Simulation summary

| crystal | space group | case | functional | remark | result |
|---|---|---|---|---|---|
| mercury indium lead chloride HgIn$_{2}$PbCl$_{4}$ | C2/m, No. 12 | (010) surface plane, d$_{slab}$ = 6.5 Å | PBEsol | - | CBM depth below vacuum 3.71 eV |
| intermetallic CaNi$_{4}$Sn$_{2}$ | I4/mcm, No. 140 | (101) surface plane, d$_{slab}$ = 10.9 Å | HSE06 | - | theoretical E$_{g}$ 0.00 eV |
| Zr5Si3 | P-31m | Ge substituting for Si, 1 in 18 | PET-OMat-S (machine-learned potential) | - | substitutional energy 0.02 eV |
| Fe3PtNi4 | P-1 | - | r2SCAN | - | magnetic moment per atom 1.52 Bohr magnetons per atom |
| CaY2ZrO6 | R3 | Ti substituting for Y (site 2 of 2), 1 in 8 | HSE12s | doubtful | theoretical largest gap near E$_{F}$ 3.588 eV |
| Heusler MnFe$_{2}$Si | - | - | PBEsol+DMFT | - | largest long-lived d-shell local moment in the paramagnetic state 2.668 μ_B; max. d-shell μ$_{inst}$ 3.012 μ_B |
| intermetallic Cr$_{5}$Mn | C2/m, No. 12 | - | PBEsol | - | Debye characteristic temperature from elastic data 611.8 K |
| zirconium manganese germanide ZrMn$_{6}$Ge$_{6}$ | P6/mmm, No. 191 | (10-11) surface plane, d$_{slab}$ = 3.8 Å | r2SCAN | doubtful | WF 4.52 eV |
| intermetallic Mg$_{2}$Sc$_{3}$Pt$_{3}$ | P6$_{3}$/mcm, No. 193 | Ir-on-Pt substitution (Ir$_{Pt}$), 1-in-12 replacement | LDA | doubtful: it includes the strain energy of another functional's geometry | substitutional energy 0.80 eV |
| Y2CI2 | R-3m | - | vdW-DF2 | - | m$_{h}$* (harmonic average over directions) 0.461 m_e |
| zirconium tin sulfide ZrSnS$_{4}$ | Pmc2$_{1}$, No. 26 | atomically thin sheet, 2-layer-thick film | r2SCAN+D3(BJ) | - | IP 6.92 eV |
| AgAuInBSe$_{4}$ | I-4, No. 82 | - | r2SCAN | doubtful: the cell and its end members may not have kept one structure | excess enthalpy over a mechanical mixture of I-4 Ag$_{2}$InBSe$_{4}$ and I-4 Au$_{2}$InBSe$_{4}$ -1.802 meV atom⁻¹ |
| ordered Sn$_{0.8}$Ge$_{0.2}$S$_{0.8}$Se$_{1.2}$ | P1, No. 1 | Sb-on-Sn substitution (Sb$_{Sn}$) (site 4 of 4), 1-in-8 replacement | optB88-vdW | - | theoretical gap between the highest occupied and lowest unoccupied levels 0.000 eV |
| tantalum vanadium carbide Ta$_{2}$VC$_{2}$ | R-3m, No. 166 | (11-20) surface plane, d$_{slab}$ = 9.2 Å | r2SCAN | - | average DOS within approximately ±0.2 eV of the Fermi level 0.581 states/eV per atom |
| Hf4PtSe6Te4 | P3m1 | P substituting for Te (site 4 of 4), 8.33% P | r2SCAN+D3(BJ) | - | average DOS within approximately ±0.4 eV of the Fermi level 0.173 states/eV per atom |
| karelianite (vanadium(III) oxide) | - | - | vdW-DF-cx | - | magnetic moment per atom 0.48 Bohr magnetons per atom |
| ordered Ga$_{0.5}$Al$_{0.5}$As$_{0.5}$Sb$_{0.5}$ | R3m, No. 160 | Pb-on-Ga substitution (Pb$_{Ga}$) (next to 4 As), 1-in-8 replacement | PBEsol+D3 | doubtful: it includes the strain energy of another functional's geometry | substitutional energy 1.21 eV |
| Ge$_{7}$Si$_{4}$C | Cm, No. 8 | neutral Ge-on-Si antisite defect (Ge$_{Si}$) (site 4 of 4), 36 atoms per supercell | HSE12 | - | average DOS within approximately ±0.4 eV of the Fermi level 0.028 states/eV per atom |
| ordered Hf$_{0.5}$Ti$_{0.5}$VSe$_{4}$ | C2/m, No. 12 | atomically thin sheet, 2-layer-thick film | r2SCAN | - | theoretical E$_{g}$ 0.00 eV |
| Sr2CaAu | Cmcm | Na substituting for Ca, 1 in 6 | OFR2 | - | average DOS within approximately ±0.4 eV of the Fermi level 0.897 states/eV per atom |
| InAl3N2P2 | P3m1 | (11-20) surface, 3.5 Å film | PET-MAD-S 1.6 (machine-learned potential) | - | γ$_{surf}$ 0.26 J/m^2 |
| InAl$_{3}$BAs$_{5}$ | R3m, No. 160 | - | HSE06 | - | theoretical E$_{g}$ 0.28 eV |
| intermetallic Ti$_{3}$Pd$_{7}$ | C2/m, No. 12 | (100) surface plane, d$_{slab}$ = 6.9 Å | r2SCAN+SOC | - | WF 3.58 eV |
| cadmium tin tungsten oxide Cd$_{3}$Sn$_{3}$WO$_{12}$ | R3, No. 146 | neutral Cd vacancy (V$_{Cd}$), 38 atoms per supercell | DD-PBE0 | - | theoretical largest gap near E$_{F}$ 2.345 eV; theoretical gap between the highest occupied and lowest unoccupied levels 2.345 eV; total spin magnetic moment of the cell 2 μ_B; maximum atom-resolved spin moment 0.810 μ_B |